| crystal | case | theory | remark | infrared intensity (per cell, field normal to the surface) [km/mol] |
|---|---|---|---|---|
| bare Si(001)-2×1 | band of the Si-H stretch of SiH bonded to Ge and two Si (one mode per cell) at the reacting site after the step SiH3CH3(g) → SiH2CH3* + H* (at the two atoms of one dimer (bare Si and bare Ge)), 2.4 nm² surface cell | rev-vdW-DF2 | not checked against measurements; the product may have lower forms | 10 |
| α-cristobalite SiO2(101) with 4.9 single silanols per nm² | band of the O-H stretch of weakly hydrogen-bonded OH bonded to Si (2 modes per cell) at the reacting site before the step Mo(CO)6 → Mo(CO)5* + CO, 1.6 nm² cell | rev-vdW-DF2 | not checked against measurements | 32 |